ZnO (zinc oxide), under 6 GPa by HSE06@PBE => calculated band gap 2.66 eV [lab value: ZnO (P63mc) at ambient pressure: band gap 3.2 eV (300 K)]
MgO (Fm-3m), -1% biaxial strain in the (001) plane by DFT-PBEsol => shear modulus (Hill average) 130.0 GPa, Young's modulus (Hill average) 309.4 GPa, energy relative to the unstrained cell 2.004 meV/atom, mean in-plane stress, positive in tension -3.474 GPa, Poisson's ratio (Hill average) 0.190 [lab value: unstrained MgO (Fm-3m): shear modulus 132 GPa (298 K); unstrained MgO (NaCl type, Fm-3m): Young's modulus 310 GPa (polycrystal); unstrained MgO (cubic, Fm-3m): Poisson's ratio 0.175 (polycrystal, 293 K)]